Computed values

DFT-r2SCAN gives Ta4AlC2 in Cmcm a partial DOS of Ta 5d states at E_F per eV and Ta atom of 0.51, a partial DOS of Al 3p states at E_F per eV and Al atom of 0.12 and a partial DOS of C 2p states at E_F per eV and C atom of 0.082.
DFT-r2SCAN predicts that Zr2Ni2In in P42/mnm has a partial DOS of Zr 4d states at E_F per eV and Zr atom of 0.69, a partial DOS of Ni 3d states at E_F per eV and Ni atom of 0.32, a partial DOS of In 5s states at E_F per eV and In atom of 0.018 and a partial DOS of In 5p states at E_F per eV and In atom of 0.34.
DFT-r2SCAN predicts that MgGaF6 in Fm-3m has a partial DOS of Ga 4s states at E_F per eV and Ga atom of 0.00, a partial DOS of Ga 4p states at E_F per eV and Ga atom of 0.007 and a partial DOS of F 2p states at E_F per eV and F atom of 0.89.
DFT-r2SCAN predicts that Ba₈PdPtAg₂ in P2/m has a partial DOS of Ba 5d states at E_F per eV and Ba atom of 0.63, a partial DOS of Pd 4d states at E_F per eV and Pd atom of 0.041, a partial DOS of Pt 5d states at E_F per eV and Pt atom of 0.044 and a partial DOS of Ag 4d states at E_F per eV and Ag atom of 0.015.
DFT-r2SCAN gives Nb₂Co₅ZnB₂ in P4/mbm a partial DOS of Nb 4d states at E_F per eV and Nb atom of 0.90, a partial DOS of Co 3d states at E_F per eV and Co atom of 0.64, a partial DOS of Zn 3d states at E_F per eV and Zn atom of 0.019 and a partial DOS of B 2p states at E_F per eV and B atom of 0.14.
DFT-r2SCAN predicts that V₅Fe₆Sn in Immm has a partial DOS of V 3d states at E_F per eV and V atom of 0.58, a partial DOS of Fe 3d states at E_F per eV and Fe atom of 0.75, a partial DOS of Sn 5s states at E_F per eV and Sn atom of 0.010 and a partial DOS of Sn 5p states at E_F per eV and Sn atom of 0.11.
DFT-r2SCAN predicts that TiTa₄Nb₅ in P4/mmm has a partial DOS of Ti 3d states at E_F per eV and Ti atom of 1.26, a partial DOS of Ta 5d states at E_F per eV and Ta atom of 1.06 and a partial DOS of Nb 4d states at E_F per eV and Nb atom of 1.14.
DFT-r2SCAN predicts that Mo2C in R-3m has a partial DOS of Mo 4d states at E_F per eV and Mo atom of 0.67 and a partial DOS of C 2p states at E_F per eV and C atom of 0.095.
r2SCAN+rVV10 predicts that ordered Hg₀.₂Cd₀.₈Po in R3m has a partial DOS of Hg 5d states at E_F per eV and Hg atom of 0.002, a partial DOS of Cd 4d states at E_F per eV and Cd atom of 0.00 and a partial DOS of Po 6p states at E_F per eV and Po atom of 0.010.
DFT-r2SCAN gives Ce₂Pt₉Al₁₆ in Immm a partial DOS of Ce 5d states at E_F per eV and Ce atom of 0.50, a partial DOS of Ce 4f states at E_F per eV and Ce atom of 1.26, a partial DOS of Pt 5d states at E_F per eV and Pt atom of 0.14 and a partial DOS of Al 3p states at E_F per eV and Al atom of 0.22.
DFT-r2SCAN predicts that Y₂Ir₄GaSn₃ in P4̄m2 has a partial DOS of Y 4d states at E_F per eV and Y atom of 0.86, a partial DOS of Ir 5d states at E_F per eV and Ir atom of 0.53, a partial DOS of Ga 4s states at E_F per eV and Ga atom of 0.040, a partial DOS of Ga 4p states at E_F per eV and Ga atom of 0.61, a partial DOS of Sn 5s states at E_F per eV and Sn atom of 0.038 and a partial DOS of Sn 5p states at E_F per eV and Sn atom of 0.40.
DFT-r2SCAN gives Fe2Rh5Pd in I4/mmm a partial DOS of Fe 3d states at E_F per eV and Fe atom of 0.35, a partial DOS of Rh 4d states at E_F per eV and Rh atom of 0.82 and a partial DOS of Pd 4d states at E_F per eV and Pd atom of 0.37.
DFT-r2SCAN predicts that Zn₁₇Ga₂ in R3̄m has a partial DOS of Zn 3d states at E_F per eV and Zn atom of 0.006, a partial DOS of Ga 4s states at E_F per eV and Ga atom of 0.081 and a partial DOS of Ga 4p states at E_F per eV and Ga atom of 0.25.
DFT-r2SCAN gives ScMg₂Au₈ in C2/m a partial DOS of Sc 3d states at E_F per eV and Sc atom of 0.58 and a partial DOS of Au 5d states at E_F per eV and Au atom of 0.061.
DFT-r2SCAN gives La₅Ir₃Ga₂ in I2₁3 a partial DOS of La 5d states at E_F per eV and La atom of 1.19, a partial DOS of La 4f states at E_F per eV and La atom of 0.14, a partial DOS of Ir 5d states at E_F per eV and Ir atom of 0.43, a partial DOS of Ga 4s states at E_F per eV and Ga atom of 0.043 and a partial DOS of Ga 4p states at E_F per eV and Ga atom of 0.83.
DFT-r2SCAN predicts that Sc5PSe5 in C2/m has a partial DOS of Sc 3d states at E_F per eV and Sc atom of 0.65, a partial DOS of P 3p states at E_F per eV and P atom of 0.049 and a partial DOS of Se 4p states at E_F per eV and Se atom of 0.052.